Computed values

Calculations on an O atom (bonded to 2 H, and to Hf of the surface; donating 2 H bonds to O) of intact adsorbed H2O on hydroxylated m-HfO2(001) at a bridging OH coverage of 7.6 nm⁻² (adsorbed at a surface density of 0.95 × 10¹⁴ per cm²) with r²SCAN on r²SCAN+rVV10 geometries yield a Bader atomic charge q(O) in the electronic ground state of -1.33 e, an atoms-in-molecules (AIM) charge on O with the core vacancy present and its charge counted of -1.04 e and a ΔN_Bader of the adsorbate (core-hole state minus ground state, overestimates charge transfer) of 0.20.